Calculated properties

Sr3CaLi2 in P4/mmm by r²SCAN → product of resistivity and electron mean free path along the c direction 16.72 10⁻¹⁶ Ω m²
LaY<sub>4</sub>Cu in No. 123 by r²SCAN → product of resistivity and electron mean free path along the c direction 24.09 10⁻¹⁶ Ω m²
HfPd<sub>3</sub>Zn<sub>2</sub> in No. 123 by PBEsol → product of resistivity and electron mean free path along the c direction 18.87 10⁻¹⁶ Ω m²
LaSb<sub>2</sub>B<sub>2</sub>N in No. 139 by r²SCAN → product of resistivity and electron mean free path along the c direction 52.68 10⁻¹⁶ Ω m²
Au<sub>3</sub>Al in No. 166 by PBEsol → product of resistivity and electron mean free path along the c direction 18.47 10⁻¹⁶ Ω m²
Mg<sub>2</sub>B in No. 166 by r²SCAN → product of resistivity and electron mean free path along the c direction 16.25 10⁻¹⁶ Ω m²
LaAuZn<sub>3</sub> in No. 107 by PBEsol → product of resistivity and electron mean free path along the c direction 14.68 10⁻¹⁶ Ω m²
NbRuCu in No. 194, cell parameters taken from NbRuIr by PBEsol → product of resistivity and electron mean free path along the c direction 12.37 10⁻¹⁶ Ω m²
SrScZn<sub>2</sub>Ga<sub>2</sub> in No. 164, cell parameters taken from SrYZn<sub>2</sub>Ga<sub>2</sub> by r²SCAN → product of resistivity and electron mean free path along the c direction 30.09 10⁻¹⁶ Ω m²
Ti4AuCu in P4/mmm by r²SCAN → product of resistivity and electron mean free path along the c direction 32.57 10⁻¹⁶ Ω m²
Zr2B in R3m by r²SCAN → product of resistivity and electron mean free path along the c direction 41.85 10⁻¹⁶ Ω m²
Ag<sub>2</sub>LaPtGa in No. 107 by r²SCAN → product of resistivity and electron mean free path along the c direction 22.01 10⁻¹⁶ Ω m²
ZrTiC<sub>2</sub> in No. 123 by r²SCAN+D3(BJ)-ATM → product of resistivity and electron mean free path along the c direction 26.49 10⁻¹⁶ Ω m²
CaMgRh<sub>2</sub>Ge<sub>2</sub> in No. 164 by r²SCAN → product of resistivity and electron mean free path along the c direction 20.84 10⁻¹⁶ Ω m²
LaRu<sub>2</sub>Al<sub>2</sub> in No. 139, cell parameters taken from LaRu<sub>2</sub>Ga<sub>2</sub> by r²SCAN → product of resistivity and electron mean free path along the c direction 9.841 10⁻¹⁶ Ω m²
ScAu<sub>2</sub>AgGa<sub>2</sub> in No. 164, cell parameters taken from YAu<sub>2</sub>AgGa<sub>2</sub> by r²SCAN → product of resistivity and electron mean free path along the c direction 12.24 10⁻¹⁶ Ω m²